Compound; Symmetry; Case; Functional; Remark; Result
4H-silicon carbide; P6₃mc; pair made of Si on the C site and interstitial O (Si(C)–Oᵢ), 4H polytype, charge 0, C1 symmetry, local vibrational mode: the highest of 3 found about its light atoms, an asymmetric Si-O-Si stretch; HSE06 at r2SCAN's lattice; the structure changed as it relaxed; vibrational frequency in the harmonic approximation 1219 cm⁻¹
gas-phase reaction HfCl4(NMe3) → HfCl4 + NMe3; -; -; a collision-limit estimate on PBE0-D3(BJ); not checked against measurements; "log10 of the upper limit to the high-pressure-limit rate constant (s⁻¹) at 200 °C 8.2; log10 of the upper limit to the high-pressure-limit rate constant (s⁻¹) at 300 °C 10.0; log10 of the upper limit to the high-pressure-limit rate constant (s⁻¹) at 400 °C 11.3"
an O vacancy near the interface of amorphous ZrO2 on amorphous Al2O3; -; 0.1 Å into the amorphous Al2O3 from interface 1, total charge 0, reaction: the O vacancy + H2 → 2 H on its cations; HSE06 hybrid DFT; "one path at one site in one model; the H2 is bound to the site; not checked against measurements"; relative energy of the final state (zero: separated neutral site and H₂ gas molecule) -0.56 eV
gaseous Mg(NiPr2)2; -; -; PBE0-D3(BJ); -; "Mg-L bond length (L bound through N) 1.913 Å; IAO charge on the central Mg 1.57 e; q_Bader(Mg), central atom 1.68 e"
gas-phase reaction FeI → Fe + I; -; -; ωB97M-V//PBE0-D3(BJ); "unsure, as CCSD(T) disagrees; a ground state's spin is unsure"; "BDE_298 210.7 kJ/mol; ΔrG (298 K, 1 bar) 183 kJ/mol; ΔrG (500 K, 1 bar) 164 kJ/mol; ΔrG (700 K, 1 bar) 144 kJ/mol"
clean Si(100)-p(2×2) with buckled dimers; -; Cl atom (bonded to Si of the surface) of reacted Si2Cl6 (split into Cl5Si2 (on Si) and Cl (on Si)), 0.85 nm⁻² coverage; r2SCAN+rVV10; other products may be lower; "length of the Cl-Si bond to the substrate 2.08 Å; z coordinate relative to the highest non-hydrogen atom of the slab without adsorbate 1.6 Å"
adsorbate-free W(110); -; "Ti atom (in Cl2Ti; bonded to 2 Cl, and to 4 W of the surface) of reacted TiCl4 (split into Cl2Ti (on W) and 2 × Cl (on W)), 0.88 nm⁻² coverage"; PBEsol ΔSCF on r2SCAN+rVV10 geometries; "not checked against measurements; other products may be lower; less sure for a transition metal in a compound"; EB(Ti 2p3/2) + Φ(adsorbate-free surface) − EB(Ti 2p3/2 of Ti bonded to 4 Cl in gas-phase TiCl₄) -5.52 eV
Pt(111) + 0.9 Cl nm⁻² (terrace); -; etch step *PtCl3 + *Cl → PtCl4(g) (the Pt is an adatom, and takes Cl from the terrace), simulation cell with a 1.07 nm² cross-section parallel to the surface; RPBE//r2SCAN+rVV10; "not checked against measurements; its electronic state is in doubt; the open-shell product is less sure"; "reaction energy with the separated products as the final state 2.34 eV; energy to desorb the gaseous product 2.07 eV; desorption energy of the gas-phase product from its most stable adsorbed configuration found 2.14 eV"
amorphous In-Ga-Zn-O (In:Ga:Zn = 3:2:1); -; "O atom (bonded to 1 In and 2 Ga; 3.90 Å from the defect) at interstitial H (charge -1; as H on metal; nearest metals Ga at 1.8 Å, In at 2.0 Å, Zn at 2.4 Å, In at 2.5 Å and Ga at 2.8 Å)"; r2SCAN meta-GGA; "such values missed their lab check; a learned potential made the glass; usually not the lowest form at this charge; includes a lasting rearrangement of the glass"; "¹⁷O quadrupole coupling constant (C_Q) 3.47 MHz; quadrupolar asymmetry parameter ηQ 0.69"
(0001) face of ruthenium with 25% of its hcp hollows filled by oxygen in a 2×2 superstructure; -; N atom (bonded to 3 H, and to Ru of the surface) of intact adsorbed NH3, 0.99 nm⁻² coverage; r2SCAN ΔSCF on r2SCAN+rVV10 geometries; -; binding energy Eb of the nitrogen 1s level with respect to the Fermi energy after calibration to one experimental line 400.11 eV
a-InGaZnO₄ obtained at a quenching rate of 3 K ps⁻¹; -; O atom (bonded to 1 In and 2 Ga at 1.86 to 2.11 Å), no defects, quench #3; HSE06 on r2SCAN geometries; "such values missed their lab check; a learned potential made the glass"; ¹⁷O quadrupole coupling constant (C_Q) 5.08 MHz
α-cristobalite SiO2(101) with 4.9 single silanols per nm²; -; "surface O atom (bonded to H and Si, and to Zr of the adsorbate; level with the adsorbate-free surface's top heavy atom) beside the adsorbed product of the step O-Zr(NMe2)3* → O-ZrH(NMe2)2* + MeN=CH2 (earlier: Zr(NMe2)4 binds at O-H and loses NMe2 as HNMe2), coverage 0.61 per nm²"; r2SCAN on r2SCAN+rVV10 geometries; the product may have lower forms; "net Bader charge of the oxygen atom in the ground state -1.54 e; atoms-in-molecules (AIM) charge on O with the core vacancy present and its charge counted -0.93 e"